Calculated properties

orthorhombic ScCdSn (Cmcm, no. 63)
functional: rev-vdW-DF2
DOS within ~0.4 eV of E<sub>F</sub>: 0.501 states/eV per atom

rhombohedral Al<sub>4</sub>PAs<sub>2</sub>Sb (R3m, no. 160)
functional: PET-OMat-S (machine-learned potential)
C<sub>44</sub>: 32.18 GPa
Poisson's ratio ν<sub>H</sub> in the Hill approximation: 0.260
empirical-model Hv: 5.443 GPa
v<sub>L</sub> (polycrystal): 5.640 km/s
polycrystalline shear wave velocity: 3.211 km/s
Debye temperature (elastic): 366.5 K

tetragonal Co<sub>3</sub>AsTe<sub>4</sub> (I-42m, no. 121)
functional: PBEsol+DMFT
max. long-lived d moment (PM state): 1.621 Bohr magnetons
max. instantaneous d moment: 1.866 Bohr magnetons
quasi-particle mass in units of the bare band mass: 5.278

cubic SrAg (Pm-3m, no. 221)
functional: PBEsol
electron-phonon coupling parameter: 0.376
electronic mean free path at room temperature: 8.560 nm